Calculated properties

amorphous Si3N4 bearing 4.3 NH2 groups and 4.3 NH groups per square nanometer, Cl atom (in Cl3Hf; bonded to Hf; one of 3 alike) of the adsorbed product of the step N-H* + HfCl4 → N-HfCl3* + HCl, coverage 0.86 per nm² / HSE06 ΔSCF on r²SCAN+rVV10 geometries (remark: its lab check passed, but had no case like this; one small patch, and a learned potential made the glass; the surface is metastable, as it has a lower form; the product may have lower forms) / Cl 2p3/2 BE (vs. E_vac of the adsorbate-free surface, one-point calibration to experiment) 202.60 eV
OH-terminated m-HfO2(001) (7.6 bridging OH nm⁻²), Cl atom (in Cl4Ta; bonded to Ta, and to Hf of the surface) of the adsorbed product of the step O-H* + TaCl5 → O-TaCl4* + HCl, coverage 0.95 per nm² / r²SCAN ΔSCF on r²SCAN+rVV10 geometries (remark: its lab check passed, but had no case like this; the product may have lower forms) / Cl 2p3/2 BE (vs. E_vac of the adsorbate-free surface, one-point calibration to experiment) 203.89 eV
Cl–Si(100)(2×1) with one Si–Cl bond per dimer atom, surface Cl atom (bonded to Hf of the adsorbate; 2.6 Å above the adsorbate-free surface's top heavy atom) beside reacted HfCp2Me2 (split into C11H13ClHf (with Cl from the slab, with no bond to the surface) and CH3 (on Si)), coverage 0.85 per nm² / r²SCAN ΔSCF on r²SCAN+rVV10 geometries (remark: its lab check passed, but had no case like this; other products may be lower) / Cl 2p3/2 BE (vs. E_vac of the adsorbate-free surface, one-point calibration to experiment) 203.40 eV
bare, unpassivated (100) TiN, Cl atom (bonded to Si, and to Ti of the surface; one of 2 alike) of intact adsorbed SiH2Cl2, coverage 0.86 per nm² / PBEsol ΔSCF on r²SCAN+rVV10 geometries (remark: its lab check passed, but had no case like this; at best metastable, as a reacted form is lower) / binding energy of the Cl 2p3/2 photoemission line (zero at the Fermi level, calibrated using one measured line) 199.78 eV
bare NiSi(010), in the setting Pnma, whose b is the shortest axis, Cl atom (in AlCl2; bonded to Al, and to Ni of the surface) of reacted AlMeCl2 (split into AlCl2 (on Ni and Si) and CH3 (on Si)), coverage 0.89 per nm² / PBEsol ΔSCF on r²SCAN+rVV10 geometries (remark: its lab check passed, but had no case like this; the thin slab distorts; the surface is metastable, as it has a lower form; other products may be lower) / binding energy of the Cl 2p3/2 photoemission line (zero at the Fermi level, calibrated using one measured line) 198.60 eV
amorphous Al2O3 with 7.2 F per nm², Cl atom (bonded to Hf; one of 4 alike) of intact adsorbed HfCl4, coverage 0.90 per nm² / r²SCAN ΔSCF on r²SCAN+rVV10 geometries (remark: its lab check passed, but had no case like this; one small patch, and a learned potential made the glass; the surface is metastable, as it has a lower form; at best metastable, as a reacted form is lower) / Cl 2p3/2 BE (vs. E_vac of the adsorbate-free surface, one-point calibration to experiment) 204.59 eV
pristine rhodium (111) substrate, Cl atom (bonded to Mo) of intact adsorbed MoO2Cl2, coverage 1.01 per nm² / RPBE ΔSCF on r²SCAN+rVV10 geometries (remark: its lab check passed, but had no case like this; at best metastable, as a reacted form is lower; a charge-transfer final state, so the main line may lie higher) / binding energy of the Cl 2p3/2 photoemission line (zero at the Fermi level, calibrated using one measured line) 197.69 eV
(2×2)-O/Ru(0001) (0.25 ML, hcp hollow), Cl atom (in ClMoO2; bonded to Mo) of reacted MoO2Cl2 (split into ClMoO2 (on O and Ru) and Cl (on Ru)), coverage 0.99 per nm² / PBEsol ΔSCF on r²SCAN+rVV10 geometries (remark: its lab check passed, but had no case like this; other products may be lower) / binding energy of the Cl 2p3/2 photoemission line (zero at the Fermi level, calibrated using one measured line) 198.40 eV
4H-SiC(0001), with one OH on each top Si atom, Cl atom (bonded to Al; accepting an H bond from O; one of 3 alike) of intact adsorbed AlCl3, coverage 1.02 per nm² / HSE06 ΔSCF on r²SCAN+rVV10 geometries (remark: its lab check passed, but had no case like this; an idealized termination) / Cl 2p3/2 BE (vs. E_vac of the adsorbate-free surface, one-point calibration to experiment) 202.78 eV
silanol-terminated SiO2 (α-cristobalite, (101) face) with 4.9 single ≡Si–OH sites per nm², Cl atom (in Cl3Hf; bonded to Hf; accepting an H bond from O; one of 3 alike) of the adsorbed product of the step O-H* + HfCl4 → O-HfCl3* + HCl, coverage 0.61 per nm² / r²SCAN ΔSCF on r²SCAN+rVV10 geometries (remark: its lab check passed, but had no case like this; the product may have lower forms) / Cl 2p3/2 BE (vs. E_vac of the adsorbate-free surface, one-point calibration to experiment) 204.85 eV
pristine cobalt (0001) substrate, Cl atom (in Cl4Mo; bonded to Mo, and to Co of the surface; one of 2 alike) of reacted MoCl5 (split into Cl4Mo (on Co) and Cl (on Co)), coverage 1.19 per nm² / RPBE ΔSCF on r²SCAN+rVV10 geometries (remark: its lab check passed, but had no case like this; other products may be lower) / binding energy of the Cl 2p3/2 photoemission line (zero at the Fermi level, calibrated using one measured line) 198.39 eV
bare amorphous InGaZnO4 substrate, Cl atom (bonded to B, and to Ga of the surface) of intact adsorbed BCl3, coverage 0.86 per nm² / r²SCAN ΔSCF on r²SCAN+rVV10 geometries (remark: its lab check passed, but had no case like this; one small patch, and a learned potential made the glass; partly dissociated, with a bond stretched by over 18%; at best metastable, as a reacted form is lower) / Cl 2p3/2 BE (vs. E_vac of the adsorbate-free surface, one-point calibration to experiment) 205.24 eV
pristine monoclinic ZrO2(-111), Cl atom (bonded to Zr of the surface) of reacted HCl (split into Cl (on Zr) and H (on O)), coverage 0.75 per nm² / HSE06 ΔSCF on r²SCAN+rVV10 geometries (remark: its lab check passed, but had no case like this; other products may be lower) / Cl 2p3/2 BE (vs. E_vac of the adsorbate-free surface, one-point calibration to experiment) 203.26 eV
bare CoSi2(111), ending in a Si-Co-Si trilayer, Cl atom (in Cl2In; bonded to In, and to Si of the surface) of reacted InCl3 (split into Cl2In (on Co and Si) and Cl (on Co and Si)), coverage 0.91 per nm² / RPBE ΔSCF on r²SCAN+rVV10 geometries (remark: its lab check passed, but had no case like this; other products may be lower) / binding energy of the Cl 2p3/2 photoemission line (zero at the Fermi level, calibrated using one measured line) 198.63 eV
Ir(111) with a quarter monolayer of O adsorbed at fcc hollows in a (2×2) pattern, Cl atom (bonded to Cl) of intact adsorbed Cl2, coverage 0.98 per nm² / r²SCAN ΔSCF on r²SCAN+rVV10 geometries (remark: at best metastable, as a reacted form is lower) / binding energy of the Cl 2p3/2 photoemission line (zero at the Fermi level, calibrated using one measured line) 195.94 eV
gaseous tin dichloride (SnCl2), Cl atom (bonded to Sn; one of 2 alike), isolated molecule / PBEsol ΔSCF on r²SCAN+rVV10 geometries / Cl 2p3/2 ionization potential (IP, relative to vacuum, aligned to one experimental line) 205.22 eV / Cl 2p3/2 BE shift (reference: Cl attached to H in HCl vapor) -2.17 eV